{"formula": "rock-salt RbBr", "xc": "DFT-LDA", "bulk modulus B [GPa]": 18, "measured": "bulk modulus = 13 GPa (rocksalt, 293 K)"}
{"formula": "Hf2TiC2N", "sg": "P-3m1", "xc": "r²SCAN", "bulk modulus B [GPa]": 256}